Simulation summary

Formula & Space group & Case & Method & Remark & Result \\
\hline
elementary step RhCl(CO)2* + Zn* → Rh(CO)2* + ZnCl* on Rh(111) & - & - & harmonic transition-state theory on optB88-vdW//rev-vdW-DF2 & the same calculation in rev-vdW-DF2 missed its lab check on barriers; a ligand is bound by another atom than usual; close to its periodic image, so may depend on the cell's size; a lower path, on which other bonds change too, may exist & log10 of the backward rate constant in s⁻¹ (300 °C, per site at unit coverages) 9.7 \\
elementary step CH3C* → CH2C* + H* at the Si/Ti-terminated (0001) surface of Ti5Si3 & - & - & harmonic transition-state theory on r²SCAN+rVV10//rev-vdW-DF2 & the same calculation in rev-vdW-DF2 missed its lab check on barriers; run without spin, with rev-vdW-DF2's change with spin added; the program warned about an electronic state; an adsorbed atom has sunk below the surface; the barrier may be too low, as DFT didn't follow the whole path & log10 of the backward rate constant in s⁻¹ (300 °C, per site at unit coverages) -2.8 \\
β-Ga2O3 & #12 & Hf-on-Ga substitution neighboring a Be-on-Ga substitution, charge +1, spin 1/2, on the Ga site with 4 O at a mean 1.84 Å and the Ga site with 6 O at a mean 2.00 Å, about C1 symmetry, nucleus: Ga with 6 O at 1.91 to 2.11 Å, 2.11 Å from the atom with the most spin & r²SCAN on HSE06 geometries & - & quadrupole coupling eQVzz/h of ⁶⁹Ga 21.1 MHz; net spin on the atom (in its Voronoi cell) -0.007 electrons \\
oxygen vacancy with incorporated hydrogen near the interface between amorphous Al2O3 and the amorphous SiO2 beneath it & - & 5.2 Å into the amorphous Al2O3 from interface 1 & HISS & one site in one model; includes a wider rearrangement of the stack; a lower structure may be missing; the passivant doesn't stay bonded at the defect; its depth differs with its charge; not checked against measurements & passivation reaction energy (negative if exothermic) exchanging atoms with H2 molecules (Fermi level at mid-gap of amorphous Al2O3) -1.16 eV \\
CF* → C* + F* on Ir(100) & - & - & r²SCAN+rVV10//rev-vdW-DF2 & the same calculation in rev-vdW-DF2 missed its lab check & activation barrier from the adsorbed reactant 1.40 eV \\
wurtzite ZnO(10-10), fluorinated, F coverage 11.9 nm⁻² & - & etch step *ZnF2 + HCl(g) → *ZnF2-Cl + H (on 1 O), where Cl is shared with Zn (HCl splitting its H-Cl bond), 1.34 nm² cell & RPBE//r²SCAN+rVV10 & not checked against measurements; the surface is metastable, as it has a lower form & adsorption energy before reaction (negative if bound) 0.22 eV; reaction energy (from the separated reactants to the product) -0.47 eV \\
c-BN & - & vacancy on the B sublattice neighboring a C-on-B substitution, charge +1, spin 3/2, about Cs symmetry, nucleus: B with 4 N at 1.52 to 1.59 Å, 4.08 Å from the atom with the most spin, mean of 2 alike & HSE06 hybrid DFT & the sign means little, as η is near 1 & quadrupole coupling eQVzz/h of ¹¹B -0.51 MHz; field-gradient asymmetry η 0.97 \\
amorphous InGaO_x (In/Ga = 1/2) & - & O atom (bonded to 3 Ga at 1.87 to 2.15 Å), defect-free, quenched sample 7 & LAK on r²SCAN geometries & such values missed their lab check; a learned potential made the glass & quadrupole coupling C_Q of ¹⁷O 4.18 MHz \\
4H-SiC & #186 & interstitial N atom neighboring a S-on-C substitution, 4H polytype, charge -1, on the C site with 4 Si at 1.88 to 1.90 Å, atom: Si with 1 N at 1.76 Å, 3 C at 1.89 to 1.96 Å and 1 S at 2.27 Å, 1.8 Å from the defect & r²SCAN ΔSCF & such values missed their lab check; the frozen core may make Si's shifts 10 to 20% too large & core-level Si 2p binding-energy shift (relative to the same site in the perfect crystal) -0.38 eV; core-level Si 2p binding-energy shift (relative to the mean over Si's sites in the perfect crystal) -0.40 eV; initial-state part of the Si 2p shift (relative to the same site in the perfect crystal) -0.30 eV; final-state (screening) part of the Si 2p shift (relative to the same site in the perfect crystal) -0.08 eV \\
single N adatom on clean TaC(100) & - & - & transition-state theory on rev-vdW-DF2 with r²SCAN+rVV10's prefactor & the same calculation in r2SCAN+rVV10 missed its lab check on barriers & rate per path of hopping in the easiest direction (25 °C) 4.3e-10 s⁻¹; rate per path of hopping in the easiest direction (100 °C) 1.4e-05 s⁻¹; rate per path of hopping in the easiest direction (250 °C) 2.1 s⁻¹; rate per path of hopping in the easiest direction (400 °C) 1600 s⁻¹ \\
CF2 adsorbed on Ge(111), with one H on each top Ge atom & - & coverage 0.80 per nm², reacted: CHF2 (with H from the surface, on Ge) & ωB97M-V//r²SCAN+rVV10 & not checked against measurements; other products may be lower & reactive adsorption energy from the gas (negative if exothermic) -2.51 eV \\
saturated AlN(10-10) with one Al–OH bond per topmost Al and one N–H bond per topmost N & - & band of the O-H stretch of hydrogen-bonded OH bonded to Al and Hf (one mode per cell) at the reacting site after the step O-H* + HfCl4 → O-HfCl3* + HCl, 0.9 nm² cell & HSE06-D3(BJ) & not checked against measurements; this method's intensities are noisy here, and weak ones by twofold or more; the product may have lower forms & infrared intensity (per cell, field normal to the surface) 0.0 km/mol \\
substrate-free Hf0.5Zr0.5O2 film 8 cation layers thick, cut parallel to the (100) plane of the tetragonal P42/nmc crystal & - & indexed on a 3.6 × 3.6 × 5.2 Å cell, Hf and Zr in alternate planes, with 1 H2O taken up on each face per 37 Å² cell & r²SCAN on r²SCAN+rVV10 geometries & not checked against measurements; it may have no barrier to the lower form; sensitive to the arrangement of H; only metastable & magnitude of the difference between its faces' vacuum levels 0.00 eV \\
non-crystalline In–Ga–Zn oxide with [In]:[Ga]:[Zn] = 1:4:1 & - & O atom (bonded to 3 Ga; 2.88 Å from the defect) at interstitial H (charge +1; as a hydroxyl; nearest metals Ga at 2.4 Å, Ga at 2.4 Å, Ga at 2.8 Å, Zn at 2.9 Å and Ga at 3.0 Å) & LAK on r²SCAN geometries & such values missed their lab check; a learned potential made the glass & quadrupole coupling C_Q of ¹⁷O 5.56 MHz \\
anatase TiO2:Sb (I41/amd) with Sb_Ti on 1.56% of Ti sites, 4.6×10²⁰ cm⁻³ & - & periodic array of neutral dopants, at the undoped r2SCAN lattice, no spin-orbit coupling & LAK on r²SCAN geometries & the same calculation in HSE06 missed its lab check & Fermi level above the valence band edge 2.995 eV; optical effective mass of the electrons 0.819 m_e; unscreened plasma energy 0.878 eV \\
MgZn3Se4 & P-43m & As on Zn's site, an ordered alloy & HSE06 hybrid DFT & - & lowest stable charge -1 e \\
HfC & #225 & one F atom captured by the Hf monovacancy, F next to 5 Hf and 1 C, host C displaced off the lattice sites & r²SCAN+rVV10 on rescaled r²SCAN geometries & not checked against measurements; the lone vacancy reconstructs, with host C displaced off the lattice sites & binding energy of interstitial F to the vacancy (positive if they attract, without zero-point energy) 5.75 eV; binding energy of interstitial F to the vacancy (positive if they attract, with zero-point energy from r2SCAN) 5.76 eV \\
bare (10-10) face of beta-Si3N4 & - & surface Si atom (bonded to 3 N, and to S of the adsorbate; 0.3 Å above the adsorbate-free surface's top heavy atom) beside intact adsorbed EtSH, coverage 0.76 per nm² & HSE06 ΔSCF on r²SCAN+rVV10 geometries & its lab check passed, but had no case like this & core-level Si 2p3/2 binding energy (from the vacuum level of the adsorbate-free surface, calibrated to one measured line) 108.12 eV; core-level Si 2p3/2 binding-energy shift (relative to the substrate's own line) 0.69 eV \\
bilayer of MoSiGeN4 (N-Si-N-Mo-N-Ge-N from the bottom) on MoSiGeN4 (N-Ge-N-Mo-N-Si-N from the bottom) with its upper layer shifted 5/12 of the cell's long diagonal from AbBcBbA AcCbCcA stacking & - & sites lettered from the bottom, anions in capitals, AbBcBbA BaAcAaB is at 1/3 & r²SCAN+rVV10 & not checked against measurements & energy relative to AbBcBbA BaAcAaB stacking 17.20 meV per unit cell; interlayer spacing between the facing atomic planes 2.951 Å \\
CH3CO adsorbed on Al-terminated NiAl(100) & - & - & rev-vdW-DF2 & - & shortest bond from adsorbate C to surface Al 2.06 Å; shortest bond from adsorbate O to surface Al 1.90 Å; C-H bond length within the adsorbate 1.10 Å; C-C bond length within the adsorbate 1.51 Å; C-O bond length within the adsorbate 1.55 Å \\
amorphous InGaO_x (In/Ga = 1/1) & - & O atom (bonded to 4 In; to 3 In without the defect; 3.91 Å from the defect) at an O vacancy (charge +2; the missing O was bonded to 4 In; nearest metals In at 2.1 Å, In at 2.2 Å, In at 2.2 Å, In at 2.2 Å and Ga at 3.4 Å) & LAK on r²SCAN geometries & such values missed their lab check; a learned potential made the glass & quadrupole coupling C_Q of ¹⁷O 2.17 MHz \\
non-crystalline In–Ga–Zn oxide with [In]:[Ga]:[Zn] = 1:1:2 & - & metal with a share of the trapped electrons at interstitial H (charge -1; with two electrons trapped on metals) & r²SCAN ΔSCF & not checked against measurements; a learned potential made the glass; without the cell's charged background, about 0.2 eV higher per unit of positive charge; some sites may ionize in a larger cell; most sites include a lasting rearrangement of the glass; most sites are probably less stable than at charge +1 & core-level Zn 2p binding-energy shift (relative to its element's mean in the defect-free film, mean over 11 sites where that is Zn) 0.01 eV; core-level Zn 2p binding-energy shift (relative to its element's mean in the defect-free film, lowest of 11 sites where that is Zn) -0.46 eV; core-level Zn 2p binding-energy shift (relative to its element's mean in the defect-free film, highest of 11 sites where that is Zn) 0.40 eV \\
subsurface interstitial H under the Si-terminated hexagonal MoSi2(10-11) surface & - & the most weakly bound atom of an adsorbed layer of 9.8 H atoms/nm² (7 per cell), with the others left on the surface, most stable site up to 2.15 Å deep & r²SCAN+rVV10 on rescaled rev-vdW-DF2 geometries & the same calculation in rev-vdW-DF2 missed its lab check on pure metals & energy relative to H on the surface 1.23 eV \\
Y2O3 & #206 & bixbyite-type structure, in shear on (011) along [100], other stresses relaxed & r2SCAN meta-GGA & - & volume change (at 21% shear strain) -0.3 %; volume change (at 22.8% shear strain) -0.5 %; volume change (at 24.5% shear strain) -1.0 % \\
Sc–O bond cleavage in ScCl2(H2O)-OSc(OH)2(H2O) (a cluster model of Sc2O3) by HF2⁻ in aqueous solution & - & 3 further explicit waters, etchant at 1 mol/L, an alternative to the lowest path found, a path on which the metal first binds the new group & PBE0-D3(BJ)/SMD//B3LYP-D4 & this method missed its lab check; the metal has fewer neighbors than in many solids, so may react far more easily than its film; the metal may hold too few waters; ωB97M-V's barriers on metals are below measured ones; forms with a further bridge, which can be much lower, were left out & Gibbs energy barrier at 25 °C (largest rise from the reactants or any minimum reached first) 46.3 kJ/mol \\
Al7BN8 & Cm & P on N's site, an ordered alloy, on the 2a site with 1 B + 3 Al neighbours at a mean 1.83 Å & G0W0 from r²SCAN + r²SCAN relaxation energies & an unsure finite-size correction; the host's gap may be too narrow; not converged with the cell's size; not checked against measurements & transition level above valence band (+6/+4) 1.12 eV; transition level above valence band (+4/+2) 1.27 eV \\
silicon vacancy close to the Si(001)/Al2O3 interface & - & 8.6 Å into the Si from interface 1, the upper (001) face of Si against Al2O3, at a site bonded to 4 Si & HSE06 hybrid DFT & one site in one model; a nearby site is lower; a lower state of another sort isn't counted; the defect moves or rebonds away from this site; this method missed its lab check & transition level above valence band of Si (0/-1) 0.66 eV; transition level below conduction band of Si (0/-1) 0.46 eV; transition level above valence band of amorphous Al2O3 (0/-1) 2.88 eV; transition level below conduction band of amorphous Al2O3 (0/-1) 2.56 eV \\
Si(100)-(2×1), with one H on each dimer atom & - & band of the Si-H stretch of SiH bonded to three Si (5 modes per cell) at the reacting site before the step Si-H* + Hf(MeCp)2Me(OMe) → Si-Hf(MeCp)2(OMe)* + CH4, 1.2 nm² cell & DFT (PBEsol) & not checked against measurements & infrared intensity (per cell, field normal to the surface) 68 km/mol \\
α-Al2O3 & - & vacancy on the O sublattice neighboring an Y-on-Al substitution, charge 0, atom: Y with 9 O at 2.08 to 3.04 Å, part of the defect & r²SCAN ΔSCF & such values missed their lab check, which had only other elements & core-level Y 3d binding-energy shift (relative to Y on Al's site at charge 0) -0.22 eV; initial-state part of the Y 3d shift (relative to Y on Al's site at charge 0) 0.24 eV; final-state (screening) part of the Y 3d shift (relative to Y on Al's site at charge 0) -0.46 eV \\
Ta2N & #164 & randomly distributed substitutional Ru on Ta sites, 12.1 per 100 lattice sites, or 18% of the Ta sites & r²SCAN on PBEsol geometries & - & rough share of the projected density of states at the Fermi level (on Ta) 68 %; rough share of the projected density of states at the Fermi level (on N) 6 %; rough share of the projected density of states at the Fermi level (on Ru) 26 % \\
gaseous ZrH(iPr)3 & - & name: hydridotriisopropylzirconium & ωB97M-V//ωB97X-D3(BJ) & - & Zr 4d share of the extra electron's orbital in the rearranged anion 87 %; H 1s share of the extra electron's orbital in the rearranged anion 6 %; share of the extra electron's orbital in the rearranged anion that lies outside the free atoms' occupied shells 4 %; root-mean-square radius of the extra electron's orbital in the rearranged anion 1.7 Å \\
non-crystalline In–Ga–Zn oxide with [In]:[Ga]:[Zn] = 1:2:1 & - & O atom (bonded to 2 Ga and 1 Zn; 2.45 Å from the defect) at an O vacancy holding two H (charge 0; as two H on metals; the missing O was bonded to 2 Ga and 1 Zn; nearest metals Zn at 1.7 Å, Ga at 1.9 Å, Ga at 2.1 Å, Ga at 3.1 Å and Zn at 3.3 Å) & r2SCAN meta-GGA & not checked against measurements; a learned potential made the glass; with the core hole its sign may differ & initial-state O 1s binding-energy shift (relative to its element's mean in the defect-free film) -0.69 eV; initial-state O 1s binding-energy shift (relative to the same atom without the defect) 0.04 eV \\